## Ge(111):H (1 H per top Ge), etch step Br2(g) → Br (on a further Ge) + Br (on a further Ge), with the surface's Ge-Ge and Ge-Ge parted, and Ge-H formed (the first reaction of Br2 near the Ge-Ge back bond of (*Ge)GeBr3), 1.25 nm² cell
transition-state theory on r2SCAN+rVV10 results
remark: this method missed its lab check on barriers; a lower path may exist; another bond may react more easily
log10 reaction rate (s⁻¹ per free site, from gas, 1 Torr, 25 °C): -4.7
log10 reaction rate (s⁻¹ per free site, from gas, 1 Torr, 250 °C): -1.9
log10 reaction rate (s⁻¹ per free site, from gas, 1 Torr, 600 °C): -0.3
log10 of the rate constant in s⁻¹ for reaction from the adsorbed state at 25 °C: -0.6
log10 of the rate constant in s⁻¹ for reaction from the adsorbed state at 250 °C: 4.8
log10 of the rate constant in s⁻¹ for reaction from the adsorbed state at 600 °C: 7.7

## amorphous SiO2 with 4.1 F per nm², etch step (*O)2SiF2 + CHF3(g) → (*O)SiF3 + *OCHF2 (CHF3 breaking the Si-O back bond; once the site has reacted with 1 HF), at the Si that starts bonded to F at 1.56, F at 1.57, O at 1.60 and O at 1.60 Å, whose 1.60 Å bond breaks, 1.45 nm² cell
transition-state theory on HSE06-D3(BJ)//r2SCAN+rVV10 with a ωB97M-V cluster correction results
remark: r2SCAN+rVV10 missed its lab check on barriers; one patch of a glass that a learned potential made; one site of one small amorphous model; the surface is metastable, as it has a lower form
log10 reaction rate (s⁻¹ per free site, from gas, 1 Torr, 25 °C): -38.9
log10 reaction rate (s⁻¹ per free site, from gas, 1 Torr, 250 °C): -21.6
log10 reaction rate (s⁻¹ per free site, from gas, 1 Torr, 600 °C): -12.2
log10 of the rate constant in s⁻¹ for reaction from the adsorbed state at 25 °C: -32.0
log10 of the rate constant in s⁻¹ for reaction from the adsorbed state at 250 °C: -13.1
log10 of the rate constant in s⁻¹ for reaction from the adsorbed state at 600 °C: -3.0

## clean (110) surface of GaAs, reaction Bi(CH3)3(g) → Bi(CH3)2* + CH3* (dissociative adsorption; Bi(CH3)2 goes to the As atom and CH3 to the Ga atom) at two bonded surface atoms (bare Ga and bare As), 1.35 nm² cell
transition-state theory on HSE06-D3(BJ)//r2SCAN+rVV10 results
remark: r2SCAN+rVV10 missed its lab check on barriers
base-10 logarithm of the per-site rate (s⁻¹, per free site) of barrier crossing from the gas at 1 Torr and 400 °C: -0.9
base-10 logarithm of the per-site rate (s⁻¹, per free site) of barrier crossing from the gas at 1 Torr and 550 °C: -0.7
base-10 logarithm of the per-site rate (s⁻¹, per free site) of barrier crossing from the gas at 1 Torr and 700 °C: -0.4
log10 of the rate constant in s⁻¹ from the adsorbed state at 400 °C: 3.0
log10 of the rate constant in s⁻¹ from the adsorbed state at 550 °C: 4.7
log10 of the rate constant in s⁻¹ from the adsorbed state at 700 °C: 5.9

## H-terminated diamond(100)-(2×1), one H per dimer atom, etch step (*C)2(*CH)CH + HF(g) → (*C)2(*CH)CF + H2(g) (HF replacing H), 1.01 nm² cell
transition-state theory on HSE06-D3(BJ)//r2SCAN+rVV10 results
remark: r2SCAN+rVV10 missed its lab check on barriers
log10 reaction rate (s⁻¹ per free site, from gas, 1 Torr, 25 °C): -62.2
log10 reaction rate (s⁻¹ per free site, from gas, 1 Torr, 250 °C): -33.8
log10 reaction rate (s⁻¹ per free site, from gas, 1 Torr, 600 °C): -18.5
log10 of the rate constant in s⁻¹ for reaction from the adsorbed state at 25 °C: -55.9

## β-phase Si₃N₄(0001) at coverages of 6.0 NH₂ nm⁻² and 6.0 NH nm⁻², reaction N-SiH2(NHtBu)* + NH2 → N-SiH(NHtBu)* + NH3 (hydrogen abstraction by a radical; following N-H* + SiH2(NHtBu)2 → N-SiH2(NHtBu)* + tBuNH2; the grafted Si is bonded to one NH of the surface), 1.50 nm² cell
transition-state theory on r2SCAN+rVV10 results
remark: not checked against measurements
log10 reaction rate (s⁻¹ per free site, from the gas, 1 Torr, 200 °C): 4.9
log10 reaction rate (s⁻¹ per free site, from the gas, 1 Torr, 300 °C): 4.6
log10 reaction rate (s⁻¹ per free site, from the gas, 1 Torr, 400 °C): 4.4
log10 of the rate constant (s⁻¹) for reaction from the adsorbed state at 100 °C: 11.4
log10 of the rate constant (s⁻¹) for reaction from the adsorbed state at 200 °C: 11.5
log10 of the rate constant (s⁻¹) for reaction from the adsorbed state at 300 °C: 11.6

## 5-fold site of α-AlF₃(01-12), ligand transfer F* + SiBr4 → Br* + SiFBr3, which hands Br to a top Al atom (originally bonded to 5 F), 1.92 nm² cell
transition-state theory on HSE06-D3(BJ)//r2SCAN+rVV10 results
remark: r2SCAN+rVV10 missed its lab check on barriers; the products lie above the transition state
log10 of the rate per empty site in s⁻¹ for gas-phase reactant at 1 Torr crossing the barrier at 150 °C: 3.8
log10 of the rate per empty site in s⁻¹ for gas-phase reactant at 1 Torr crossing the barrier at 250 °C: 3.1
log10 of the rate per empty site in s⁻¹ for gas-phase reactant at 1 Torr crossing the barrier at 350 °C: 2.6
log10 of the rate constant (s⁻¹) from the adsorbed state at 150 °C: 9.6
log10 of the rate constant (s⁻¹) from the adsorbed state at 250 °C: 10.2
log10 of the rate constant (s⁻¹) from the adsorbed state at 350 °C: 10.6

## GaN(0001), with OH on three in four of the top Ga atoms and H2O on the rest, reaction O-H* + TiCl4 → O-TiCl3* + HCl (first ligand exchange), 1.05 nm² cell
transition-state theory on rev-vdW-DF2//r2SCAN+rVV10 results
remark: r2SCAN+rVV10 missed its lab check on barriers; a higher saddle may lie on the way; other bonds change too; the polar slab has an unscreened field; the saddle may be that of another motion
base-10 logarithm of the per-site rate (s⁻¹, per free site) of barrier crossing from the gas at 1 Torr and 200 °C: -0.7
base-10 logarithm of the per-site rate (s⁻¹, per free site) of barrier crossing from the gas at 1 Torr and 300 °C: -0.4
base-10 logarithm of the per-site rate (s⁻¹, per free site) of barrier crossing from the gas at 1 Torr and 400 °C: -0.2
log10 of the rate constant in s⁻¹ from the adsorbed state at 100 °C: -4.3
log10 of the rate constant in s⁻¹ from the adsorbed state at 200 °C: -0.5
log10 of the rate constant in s⁻¹ from the adsorbed state at 300 °C: 2.0

## Si(110):H (1 H per top Si), etch step (*Si)(*SiH)2Si(NH2) + HF(g) → (*Si)(*SiH)SiF(NH2) + *SiH2 (HF breaking the Si-Si chain bond), 1.25 nm² cell
transition-state theory on r2SCAN+rVV10 results
remark: this method missed its lab check on barriers
log10 reaction rate (s⁻¹ per free site, from gas, 1 Torr, 25 °C): -21.0
log10 reaction rate (s⁻¹ per free site, from gas, 1 Torr, 250 °C): -11.0
log10 reaction rate (s⁻¹ per free site, from gas, 1 Torr, 600 °C): -5.5
log10 of the rate constant in s⁻¹ for reaction from the adsorbed state at 25 °C: -19.0
log10 of the rate constant in s⁻¹ for reaction from the adsorbed state at 250 °C: -5.5
log10 of the rate constant in s⁻¹ for reaction from the adsorbed state at 600 °C: 1.7

## zinc-blende ZnS(110) at full H₂S coverage (one per top Zn), one third dissociatively adsorbed as SH and H, reaction S-H* + TiCl4 → S-TiCl3* + HCl (first ligand exchange), 1.22 nm² cell
transition-state theory on RPBE//r2SCAN+rVV10 results
remark: r2SCAN+rVV10 missed its lab check on barriers; the reference surface relaxed to a lower form
base-10 logarithm of the per-site rate (s⁻¹, per free site) of barrier crossing from the gas at 1 Torr and 100 °C: -15.3
base-10 logarithm of the per-site rate (s⁻¹, per free site) of barrier crossing from the gas at 1 Torr and 200 °C: -12.0
base-10 logarithm of the per-site rate (s⁻¹, per free site) of barrier crossing from the gas at 1 Torr and 300 °C: -9.7
base-10 logarithm of the per-site rate (s⁻¹, per free site) of barrier crossing from the gas at 1 Torr and 400 °C: -8.1

## (11-20) surface of AlN, otherwise clean, reaction N2H4(g) + H* → N2H3* + H2(g) (exchange with a surface group; the molecule's H atom bonds to the surface group's H atom, and the rest of the molecule stays on the surface) at a surface Al atom, 1.07 nm² cell
transition-state theory on RPBE//r2SCAN+rVV10 results
remark: not checked against measurements; the barrier may be largely the molecule's release from another site
log10 reaction rate (s⁻¹ per free site, from the gas, 1 Torr, 1350 °C): 2.4
log10 reaction rate (s⁻¹ per free site, from the gas, 1 Torr, 1600 °C): 2.4
log10 of the rate constant (s⁻¹) for reaction from the adsorbed state at 1100 °C: 9.8
log10 of the rate constant (s⁻¹) for reaction from the adsorbed state at 1350 °C: 10.4
log10 of the rate constant (s⁻¹) for reaction from the adsorbed state at 1600 °C: 10.9

## amorphous InGaZnO4 with 6.9 OH per nm², reaction O-HfCl3* + H2O → O-HfCl2(OH)* + HCl (co-reactant's ligand exchange; following O-H* + HfCl4 → O-HfCl3* + HCl; the grafted Hf is bonded to one O and one OH of the surface), 1.16 nm² cell
transition-state theory on RPBE//r2SCAN+rVV10 results
remark: r2SCAN+rVV10 missed its lab check on barriers; a higher saddle may lie on the way; one patch of a glass that a learned potential made; other bonds change too; the reference surface relaxed to a lower form; the saddle may be that of another motion; this method's largest rise lies between other states
base-10 logarithm of the per-site rate (s⁻¹, per free site) of barrier crossing from the gas at 1 Torr and 300 °C: -0.9
base-10 logarithm of the per-site rate (s⁻¹, per free site) of barrier crossing from the gas at 1 Torr and 400 °C: -0.2
log10 of the rate constant in s⁻¹ from the adsorbed state at 100 °C: 1.0
log10 of the rate constant in s⁻¹ from the adsorbed state at 200 °C: 3.8
log10 of the rate constant in s⁻¹ from the adsorbed state at 300 °C: 5.6
log10 of the rate constant in s⁻¹ from the adsorbed state at 400 °C: 6.8

## clean InP(110), reaction H2 → H* + H* (dissociative adsorption), 1.47 nm² cell
transition-state theory on RPBE//r2SCAN+rVV10 results
remark: r2SCAN+rVV10 missed its lab check on barriers
base-10 logarithm of the per-site rate (s⁻¹, per free site) of barrier crossing from the gas at 1 Torr and 100 °C: -16.7
base-10 logarithm of the per-site rate (s⁻¹, per free site) of barrier crossing from the gas at 1 Torr and 200 °C: -12.3
base-10 logarithm of the per-site rate (s⁻¹, per free site) of barrier crossing from the gas at 1 Torr and 300 °C: -9.5
base-10 logarithm of the per-site rate (s⁻¹, per free site) of barrier crossing from the gas at 1 Torr and 400 °C: -7.4

## clean α-Al₂O₃(0001), etch step NF3(g) → F (on 1 Al) + NF2 (on 1 O), with the surface's O-Al and O-Al formed (NF3 breaking its N-F bond), 1.37 nm² cell
transition-state theory on rev-vdW-DF2//r2SCAN+rVV10 results
remark: not checked against measurements; a lower path may exist
log10 of the rate per empty site in s⁻¹ for gas-phase reactant at 1 Torr crossing the barrier at 25 °C: 3.9
log10 of the rate per empty site in s⁻¹ for gas-phase reactant at 1 Torr crossing the barrier at 250 °C: 3.2
log10 of the rate per empty site in s⁻¹ for gas-phase reactant at 1 Torr crossing the barrier at 600 °C: 3.0
log10 of the rate constant (s⁻¹) from the adsorbed state at 25 °C: 8.5
log10 of the rate constant (s⁻¹) from the adsorbed state at 250 °C: 10.6
log10 of the rate constant (s⁻¹) from the adsorbed state at 600 °C: 11.7

## clean AlAs(001)-c(4×4)β surface, reaction PH3(g) → PH2* + H* (dissociative adsorption) at the two atoms of one dimer (bare As and bare As), the dimer is the middle one of its block, 1.28 nm² cell
transition-state theory on r2SCAN+rVV10 results
remark: this method missed its lab check on barriers
log10 reaction rate (s⁻¹ per free site, from the gas, 1 Torr, 400 °C): -9.1
log10 reaction rate (s⁻¹ per free site, from the gas, 1 Torr, 550 °C): -6.8
log10 reaction rate (s⁻¹ per free site, from the gas, 1 Torr, 700 °C): -5.2
log10 of the rate constant (s⁻¹) for reaction from the adsorbed state at 400 °C: -1.6
log10 of the rate constant (s⁻¹) for reaction from the adsorbed state at 550 °C: 0.9

## amorphous Si₂N₂O with surface concentrations [NH₂] = 1.7 nm⁻², [OH] = 3.4 nm⁻² and [NH] = 3.4 nm⁻², etch step (*N)(*O)2SiF + HF(g) → (*O)2SiF2 + *NH (HF breaking the Si-N back bond), at the Si that starts bonded to F at 1.59, O at 1.62, O at 1.62 and N at 1.70 Å, whose 1.70 Å bond breaks, 1.18 nm² cell
transition-state theory on RPBE//r2SCAN+rVV10 results
remark: r2SCAN+rVV10 missed its lab check on barriers; its edge-sharing tetrahedra may be unusually reactive; one patch of a glass that a learned potential made; one site of one small amorphous model; the surface is metastable, as it has a lower form
log10 reaction rate (s⁻¹ per free site, from gas, 1 Torr, 250 °C): -7.6
log10 reaction rate (s⁻¹ per free site, from gas, 1 Torr, 600 °C): -3.4
log10 of the rate constant in s⁻¹ for reaction from the adsorbed state at 25 °C: -12.6
log10 of the rate constant in s⁻¹ for reaction from the adsorbed state at 250 °C: -1.7
log10 of the rate constant in s⁻¹ for reaction from the adsorbed state at 600 °C: 4.2